Computed values

ωB97X-D3(BJ) predicts that gaseous Zn(SiMe3)⁻ (singlet, anion of: (trimethylsilyl)zinc) has a Zn-Si distance of 2.681 Å.
ωB97X-D3(BJ) gives gaseous Zn(SiH3) (name: (silyl)zinc) a Zn-Si distance of 2.486 Å.